{"compound": "Ca2WSeO8", "space_group": "I-4", "method": "PBEsol", "transverse wave speed c_T in a polycrystalline solid [km/s]": 2.682, "Debye temperature derived from elastic moduli [K]": 383.9}
{"compound": "Ba3SrGe2S8", "space_group": "Pm", "system": "in the unit cell of Ba3SrGe2Se8", "method": "r2SCAN", "remark": "without LO-TO splitting", "highest optical phonon frequency at Γ [cm⁻¹]": 390}
{"compound": "NbAsS", "space_group": "Immm", "method": "PBEsol", "formation energy [eV atom⁻¹]": -0.77}
{"compound": "Cd2HgSeTe2", "space_group": "P1", "method": "evGW0@r²SCAN", "calculated band-gap energy [eV]": 0.74}
{"compound": "La2CuAgPt4Zn4", "space_group": "P2/m", "method": "PBEsol", "volume per atom [Å³/atom]": 17.5}
{"compound": "Cd3Sn3S2Se4", "space_group": "P-3m1", "method": "PET-OMAD-S (machine-learned potential)", "remark": "without LO-TO splitting", "highest optical phonon frequency at Γ [cm⁻¹]": 222}
{"compound": "SrAuGa3", "space_group": "I4mm", "method": "PBEsol", "bulk elastic modulus [GPa]": 69}
{"compound": "In3BPSb3", "space_group": "R3m", "method": "PET-OMat-S (machine-learned potential)", "bulk elastic modulus [GPa]": 48}
{"compound": "Mg2SeTe", "space_group": "P4/mmm", "method": "PBEsol", "G_H [GPa]": 37.26, "polycrystalline Young's modulus (Hill) [GPa]": 91.65, "energy relative to the P3m1 phase [meV/atom]": 7.86, "Hill-averaged Poisson ratio": 0.230, "polycrystalline longitudinal elastic wave velocity v_l [km/s]": 4.815}
{"compound": "La2NBi", "space_group": "P4/nmm", "method": "MACE-MPA-0 (machine-learned potential)", "formation energy [eV atom⁻¹]": -1.31}
{"compound": "Cd3Sn", "space_group": "Pm-3m", "method": "MS-B86bl", "remark": "doubtful", "electronic density of states near the Fermi level (within about 0.2 eV) [states/eV per atom]": 0.446, "average electron speed at the Fermi level [10⁵ m/s]": 11.89}
{"compound": "Cs2PbBr4", "space_group": "C2/m", "method": "r2SCAN", "remark": "without LO-TO splitting", "highest optical phonon frequency at Γ [cm⁻¹]": 125}